{"compound": "TaTiSe4", "space_group": "P-6m2", "method": "DFT-LDA", "electronic density of states near the Fermi level (within about 0.4 eV) [states/eV per atom]": 0.627}
{"compound": "Fe3Co4Ni5", "space_group": "Pmm2", "method": "GGA-PBEsol", "electronic density of states near the Fermi level (within about 0.4 eV) [states/eV per atom]": 0.887, "spin polarization P close to the Fermi level [%]": -45.08, "max. atomic spin moment ms [μ_B]": 2.739}
{"compound": "HfZrTi2Si8", "space_group": "Cm", "method": "DFT-LDA", "electronic density of states near the Fermi level (within about 0.4 eV) [states/eV per atom]": 0.273}
{"compound": "Zn2Al5", "space_group": "C2/m", "system": "Ge substituting for Al (next to 6 Al and 6 Zn), 10% Ge", "method": "DFT-LDA", "electronic density of states near the Fermi level (within about 0.4 eV) [states/eV per atom]": 0.373}
{"compound": "Pd3PtHg2Te6", "space_group": "C2/m", "method": "GGA-PBEsol", "electronic density of states near the Fermi level (within about 0.4 eV) [states/eV per atom]": 0.307, "mixing enthalpy with respect to P-3m1 Pt2HgTe3 and P-3m1 Pd2HgTe3 [meV atom⁻¹]": 1.403}
{"compound": "NbMoWS6", "space_group": "P1", "method": "rSCAN", "remark": "doubtful", "electronic density of states near the Fermi level (within about 0.4 eV) [states/eV per atom]": 0.313}
{"compound": "Fe5Co2Pd3", "space_group": "P4/mmm", "method": "GGA-PBE", "electronic density of states near the Fermi level (within about 0.4 eV) [states/eV per atom]": 0.840, "spin polarization P close to the Fermi level [%]": -61.93, "max. atomic spin moment ms [μ_B]": 3.046}
{"compound": "Hf3TaTi4Si8", "space_group": "Pm", "system": "point defect Al_Si (site 8 of 8), 6.25% Al", "method": "PW91", "electronic density of states near the Fermi level (within about 0.4 eV) [states/eV per atom]": 0.394}
{"compound": "lautite (CuAsS)", "method": "AM05", "electronic density of states near the Fermi level (within about 0.4 eV) [states/eV per atom]": 0.095}
{"compound": "ordered Hf0.5Ti0.5Si", "space_group": "Pmn21", "system": "point defect Zr_Hf, 25% Zr", "method": "SCAN", "electronic density of states near the Fermi level (within about 0.4 eV) [states/eV per atom]": 0.322}
{"compound": "CuGaAl4O8", "space_group": "F-43m", "system": "point defect V_O× (next to 3 Al and 1 Cu), 28-atom cell", "method": "DFT-LDA", "electronic density of states near the Fermi level (within about 0.4 eV) [states/eV per atom]": 0.014}
{"compound": "SrPd2As2", "space_group": "P4/mmm", "method": "WC", "electronic density of states near the Fermi level (within about 0.4 eV) [states/eV per atom]": 0.421}
{"compound": "ordered Sn0.375Si0.625", "space_group": "R3m", "system": "point defect In_Sn (site 1 of 3), 1 in 12", "method": "WC", "electronic density of states near the Fermi level (within about 0.4 eV) [states/eV per atom]": 0.114}
{"compound": "Ti4Ni4Si3Ge", "space_group": "Pm", "method": "DFT-LDA", "electronic density of states near the Fermi level (within about 0.4 eV) [states/eV per atom]": 0.503, "mixing enthalpy with respect to Pnma TiNiGe and Pnma TiNiSi [meV atom⁻¹]": -0.457}
{"compound": "TaSnS4", "space_group": "P2/m", "system": "point defect Sn_i×, 24-atom cell", "method": "PBE+D3(BJ)", "electronic density of states near the Fermi level (within about 0.4 eV) [states/eV per atom]": 0.323}
{"compound": "rock-salt HfN", "space_group": "Fm-3m", "system": "point defect V_Hf×, 32-atom cell", "method": "DFT-LDA", "electronic density of states near the Fermi level (within about 0.4 eV) [states/eV per atom]": 0.290}
{"compound": "Nb3CN2", "space_group": "P-6m2", "system": "point defect Ta_Nb (next to 6 N), 1 in 12", "method": "GGA-PBEsol", "electronic density of states near the Fermi level (within about 0.4 eV) [states/eV per atom]": 0.388}
{"compound": "C15 MgZn2", "system": "point defect V_Zn×, 24-atom cell", "method": "PW91", "electronic density of states near the Fermi level (within about 0.4 eV) [states/eV per atom]": 0.295}
{"compound": "Zr5Al2C3", "space_group": "C2/m", "method": "r2SCAN meta-GGA", "electronic density of states near the Fermi level (within about 0.4 eV) [states/eV per atom]": 0.302}
{"compound": "Au3Ag5", "space_group": "P-6m2", "system": "neutral Ag vacancy (site 1 of 3), 24-atom cell", "method": "GGA-PBE", "electronic density of states near the Fermi level (within about 0.4 eV) [states/eV per atom]": 0.293}
{"compound": "Zr2CS MAX phase", "method": "rSCAN", "remark": "doubtful: the average over energy may be far from the value at the Fermi level itself, and can even change the other way", "electronic density of states near the Fermi level (within about 0.4 eV) [states/eV per atom]": 0.229}
{"compound": "PtNi4", "space_group": "C2/m", "method": "r2SCAN meta-GGA", "remark": "doubtful: the cells may be in different spin or electronic states, so their differences needn't come from the stated change", "electronic density of states near the Fermi level (within about 0.4 eV) [states/eV per atom]": 1.019, "spin polarization P close to the Fermi level [%]": -69.14, "max. atomic spin moment ms [μ_B]": 0.885}
{"compound": "ordered Hf0.5Ti0.5Si2", "space_group": "C2/m", "system": "point defect Al_Si (next to 3 Hf, 4 Si and 1 Ti), 12.5% Al", "method": "r2SCAN meta-GGA", "electronic density of states near the Fermi level (within about 0.4 eV) [states/eV per atom]": 0.229}
{"compound": "A15 Nb3Sn", "space_group": "Pm-3n", "system": "Zn substituting for Sn, 25% Zn", "method": "GGA-PBEsol", "electronic density of states near the Fermi level (within about 0.4 eV) [states/eV per atom]": 1.224}